First-principles data

Q: What does DFT-r2SCAN give for the (001) face of alpha-dicalcium silicate hydrate (Ca<sub>2</sub>SiO<sub>3</sub>(OH)<sub>2</sub>) (half a plane of O termination above H, O, Si, Ca, 2 O and H)?
A: The surface formation energy is 1.07 J/m^2.

Task: estimate the DFT-HSE06 result for a La<sub>5</sub>O<sub>2</sub>NS<sub>4</sub>(010) slab (C2/m) (La<sub>5</sub>O<sub>2</sub>NS<sub>4</sub> termination above La<sub>5</sub>O<sub>2</sub>NS<sub>4</sub>, from the bulk band edges).
Answer: ionisation energy 4.43 eV

Q: What does r2SCAN+rVV10 with HSE06 band edges give for a C substitutional on As in MgZnSn<sub>2</sub>As<sub>4</sub> (I-4) (at the allowed chemical potentials that minimize its formation energy)?
A: The formation energy ΔE<sub>f</sub> with the Fermi level at the center of the bandgap is 2.71 eV.

Q: What does DFT-HSE06 give for interstitial H in K2MgH4 (I4/mmm)?
A: The ε(-/+) − E<sub>v</sub> is 2.82 eV and the E<sub>c</sub> − ε(-/+) is 1.69 eV.

Q: What does DFT-r2SCAN give for F on N's site next to Sc on Ga's site in wurtzite GaN (P63mc)?
A: The ε(0/2+) − E<sub>v</sub> is 1.98 eV.

Q: What does DFT-r2SCAN give for the (101) surface of Mo5SiB2 (I4/mcm) (ending in B over Mo)?
A: The WF is 4.51 eV.

Q: What does DFT-r2SCAN give for a GdBi<sub>2</sub>O<sub>4</sub>Cl(102) slab (P4/mmm) (O termination above O and Bi, from the bulk band edges)?
A: The ionisation energy is 6.00 eV.

Q: What does r2SCAN with HSE06 band edges give for N on O's site in Tb2Ti2O5S2 (I4/mmm) (site 8g at 0 0.5 0.1, in the growth that favours it most) (remark: further charges may be stable)?
A: The formation energy ΔE<sub>f</sub> with the Fermi level at the center of the bandgap is 1.26 eV.